crystal; system; functional; remark; result
HfO₂ in the tetragonal P42/nmc structure with Cd replacing 3.12% of the cations, charge-balanced by vacancies on 1.56% of the O sites; stress-free, Hf₃₁CdO₆₃ SQS supercell, one configuration; r2SCAN+rVV10; this method missed its lab check; energy relative to the polar orthorhombic Pca2_1 phase 61.4 meV per formula unit
gaseous AsH2Cl; name: chloroarsine; ωB97M-V//ωB97X-D3(BJ); not checked against measurements; "adiabatic ionization energy 9.82 eV; electron affinity E(optimized neutral) − E(optimized anion) 0.87 eV; anion vertical electron detachment energy (VEDE) 2.37 eV"